Calculated properties

crystal  case  theory  remark  result
alpha-cristobalite SiO2 (101) surface carrying 4.9 × 10¹⁴ single silanols/cm²  band of the rock of CH3 bonded to C (the 2nd highest in wavenumber of 4 such; 4 modes per cell) at the reacting site after the step O-H* + Mo(NtBu)2(NMe2)2 → O-Mo(NtBu)2(NMe2)* + HNMe2, 1.6 nm² cell  PBEsol  such values missed their lab check in r2SCAN+rVV10; the product may have lower forms  harmonic wavenumber (intensity-weighted mean) 997 cm-1
CH2C(CH2)OH(a) → CH2C(CH2)O(a) + H(a) on the Ir(111) facet  -  rev-vdW-DF2  not checked against measurements  reaction energy (each species adsorbed separately) -0.40 eV